Simulation summary

formula, case, method, remark, result
the aqueous cleavage of the Si-B bond of SiH2(OH)-BH3⁻ (a cluster model of boron-doped silicon) by F⁻, "3 further explicit waters, etchant at 1 mol/L, direct path with no adduct", LC-ωPBE-D3(BJ)/SMD//B3LYP-D4, this method missed its lab check; the change with temperature is unreliable; continuum solvation is poor at so high a charge, log10 of the Eyring rate constant per bond (s⁻¹) at 80 °C and 1 M etchant -12.1
"Ni single atom on pristine 1H-phase MoS2 monolayer, free-standing", -, rev-vdW-DF2 on r2SCAN+rVV10 geometries, not checked against measurements, activation energy for penetration of the sheet from the site where it lands 3.55 eV
the fcc Ir(001) / 15.2 O atoms per nm² / fcc Ir(001) junction, "listed from the bottom up, close-packed rows parallel", PBEsol + spin-orbit coupling + Landauer transport, the same calculation in r2SCAN missed its lab check on sharp joins of pure metals; an idealized interface; a lower structure may exist, area-specific resistance 0.938 fΩ m²; mean electron reflectance 64.5 %; G/A (Landauer) 0.6879 ×10¹⁵ S/m²
α-quartz germanium dioxide, "V_O–V_O, charge +1, spin 1/2, about C1 symmetry, nucleus: Ge with 2 O at 1.78 Å and 1 Ge at 2.56 Å, with the most spin", DD-PBE0 on HSE06 geometries, this charge is never the stable one, e²qQ/h of ⁷³Ge 32.6 MHz; net spin within the atom's Voronoi cell 0.513 electrons
low-cristobalite SiO2 (101) facet terminated by single silanols at 4.9/nm², "N atom (in C10H29N4Ta; bonded to C and Ta) of reacted Ta(NtBu)(NMe2)3 (turned into C10H29N4Ta (with H2 from the slab, on O)), coverage 0.61 per nm²", r2SCAN ΔSCF on r2SCAN+rVV10 geometries, not checked against measurements; other products may be lower, core-level N 1s binding-energy shift (relative to N bonded to C and Ta in gaseous Ta(NtBu)(NMe2)3) 1.13 eV; initial-state part of the N 1s shift (relative to N bonded to C and Ta in gaseous Ta(NtBu)(NMe2)3) 1.60 eV; final-state (screening) part of the N 1s shift (relative to N bonded to C and Ta in gaseous Ta(NtBu)(NMe2)3) -0.47 eV
missing Rh atom in the fcc Rh(100) surface, "in a larger cell of 175 sites, ideal cut", RPBE, not checked against measurements, E_f (relative to bulk) 0.62 eV
a-InGaO (In:Ga = 1:5), "O atom (bonded to 3 Ga; 2.81 Å from the defect) (the higher in shift of 2 such) at interstitial H (charge +1; as a hydroxyl; nearest metals Ga at 2.5 Å, Ga at 2.5 Å, Ga at 2.7 Å, Ga at 2.8 Å and Ga at 3.1 Å)", r2SCAN meta-GGA, "not checked against measurements; a learned potential made the glass; without the cell's charged background, about 0.2 eV higher per unit of positive charge; with the core hole its sign may differ", "ΔE_B(O 1s, initial state) with respect to the pristine-film O average 0.26 eV; initial-state contribution to the O 1s binding energy shift, referenced to the same atom with no defect present 0.46 eV"
TiCl4 adsorbate on the Si termination of TiSi(210) (axis convention b < c < a), -, r2SCAN+rVV10//rev-vdW-DF2, the same calculation in rev-vdW-DF2 missed its lab check on binding energies, adsorption free energy in the harmonic approximation at 200 °C and 10 Pa -1.10 eV; adsorption free energy in the harmonic approximation at 300 °C and 10 Pa -0.83 eV; adsorption free energy in the harmonic approximation at 400 °C and 10 Pa -0.57 eV